First-principles data

Pd₁₂AuSn₃ in P4/mmm, tetragonal
functional: r²SCAN
electric field gradient Vzz at Au: 2.24 ×10²¹ V/m²
Au-site field-gradient asymmetry parameter: 0.00
magnitude of the Au quadrupole coupling constant: 29.6 MHz
position of the highest-frequency peak in the gold NQR spectrum: 14.8 MHz

titanium trialuminide (112)/silica(101) (P4₁2₁2)
functional: r2SCAN+rVV10
remark: this method failed a lab check: work of separation
work of separation W_sep: 1.78 J m-2